Simulation summary

We ran DFT (LDA) on Ti2GeC (R3m) and found that its density of states within about 0.2 eV of the Fermi level is 0.458 states/eV per atom and its mean Fermi velocity is 4.269 10⁵ m/s.
When LuInOSe2 (P4/nmm) is calculated with MACE-MPA-0 (machine-learned potential), the lowest optical phonon at the zone centre (negative if imaginary) is 24.97 cm⁻¹.
We ran DFT-r2SCAN on Rb2YScSe3S (Pm) and found that its formation energy is -1.98 eV/atom.
When Cd2MgZn3O6 (P1) is calculated with DFT-r2SCAN (remark: doubtful), the mean electronic relative permittivity is 4.657 and the long-wavelength refractive index (mean over directions) is 2.158.
We ran PET-OMat-S (machine-learned potential) on CaAu2GaGe (I4mm) and found that its volume is 21.2 Å³/atom.
When ScBiO4 (P2/c) is calculated with vdW-DF (remark: doubtful: it includes the strain energy of another functional's geometry), the formation energy is -1.96 eV/atom.
We ran DFT-r2SCAN on LaSc2In (P4/mmm) and found that its formation energy is -0.27 eV/atom.
When Cs4IF3 (Pm-3m) is calculated with DFT (LDA), the formation energy is -2.47 eV/atom.